bare AlN(10-10) surface, C atom (bonded to 3 H and N; one of 4 alike) of intact adsorbed Hf(NEtMe)4, adsorbate coverage of 0.59 per nm² by PBEsol ΔSCF on r2SCAN+rVV10 geometries (remark: not checked against measurements; partly dissociated, with a bond stretched by over 18%; at best metastable, as a reacted form is lower) → core-level C 1s binding-energy shift (relative to C bonded to 3 H and N in gaseous Hf(NEtMe)4, a mean over 4 such atoms) -0.50 eV
diamond cubic Si [Fd-3m], Al on Si's site next to Au on Si's site, charge 0, spin 1, about C3v symmetry, nucleus: Au with 3 Si at 2.42 Å and 1 Al at 2.56 Å, part of the defect and with the most spin by r2SCAN on HSE06 geometries (remark: the ground state is unsure) → net spin on the atom (in its Voronoi cell) 0.287 electrons